First-principles data

Compound  Case  Theory  Remark  Stable defect charge from VBM to CBM of amorphous InGaZnO4 [e]
V_O near the a-Al2O3/a-InGaZnO4 interface  5.1 Å into the a-Al2O3 from interface 1  HSE06  one site in one model; shallow levels aren't counted; a nearby site is lower; a lower state of another sort isn't counted; a lower structure may be missing  2